PBE+D3(BJ) gives Ti2SSe3 [P3m1] a K$_{0}$ of 45 GPa.
PET-OMat-S (machine-learned potential) predicts that Ge$_{2}$PbSn [P3m1, no. 156] has a K$_{0}$ of 41 GPa.
SevenNet-0 (machine-learned potential) gives bcc tantalum a K$_{0}$ of 198 GPa. Experimentally, Ta (Im-3m) has a bulk modulus of 194.2 GPa (298 K, isothermal, ultrasonic).
PET-OMAD-S (machine-learned potential) predicts that Hg$_{2}$MgS$_{3}$ [Pmn2$_{1}$, no. 31] has a K$_{0}$ of 57 GPa.
PBE+D3(BJ) predicts that Janus SSeSn has a K$_{0}$ of 36 GPa.
DFT (LDA) predicts that SbScSeTe$_{2}$ [R3m, no. 160] has a K$_{0}$ of 46 GPa.
DFT (PBE) predicts that Hg$_{2}$Te$_{3}$Zn [C2, no. 5] has a K$_{0}$ of 16 GPa.
PET-OMat-S+D3(BJ) (machine-learned potential) predicts that ordered In$_{0.75}$Ga$_{0.25}$Se [Cm, no. 8] has a K$_{0}$ of 28 GPa.